Simulation summary

Crystal	Symmetry	Case	Functional	Remark	Result
Ba3Sb2O	#55	carbon-for-oxygen substitution (C_O), optimal growth conditions for forming the defect	r2SCAN+rVV10 with HSE06 band edges	further charges may be stable	ΔE_f(q = 0) with the Fermi energy at the VBM 4.21 eV
AuPtTeO6	#15	-	r²SCAN	-	electric field gradient (EFG) V_zz at gold nuclei -12.6 ×10²¹ V/m²; η_Q(Au) 0.47; magnitude of the Au quadrupole coupling constant 167 MHz; highest nuclear quadrupole resonance frequency of gold 86.6 MHz
Mg3CuO4	#221	-	r²SCAN	-	Curie-Weiss temperature θ_CW -20 K
polar orthorhombic hafnium oxide	#29	bismuth-for-hafnium substitution (Bi_Hf), optimal growth conditions for forming the defect	r2SCAN with HSE06 band edges	further charges may be stable	ΔE_f(q = +1) with the Fermi energy at the VBM -0.67 eV; ΔE_f(q = 0) with the Fermi energy at the VBM 1.45 eV; ΔE_f(q = -1) with the Fermi energy at the VBM 3.44 eV
tetragonal barium peroxide	-	carbon-for-oxygen substitution (C_O)	r2SCAN with HSE06 band edges	-	(1−/0) thermodynamic transition level below the conduction band edge 0.08 eV
IrRu2Ba3O9	#166	Mössbauer hyperfine parameters of 193Ir	r²SCAN	-	Ir Mössbauer ΔE_Q 3.14 mm/s; electric field gradient (EFG) V_zz at iridium nuclei 20.4 ×10²¹ V/m²; η_Q(Ir) 0.00
AuCa3Sb	#11	Mössbauer hyperfine parameters of 197Au	r2SCAN+rVV10	-	Au Mössbauer ΔE_Q -1.95 mm/s; electric field gradient (EFG) V_zz at gold nuclei -16.8 ×10²¹ V/m²; η_Q(Au) 0.75
AuPtNi2Sc4	#166	Mössbauer hyperfine parameters of 197Au	r²SCAN	-	Au Mössbauer ΔE_Q -0.16 mm/s; electric field gradient (EFG) V_zz at gold nuclei -1.46 ×10²¹ V/m²; η_Q(Au) 0.00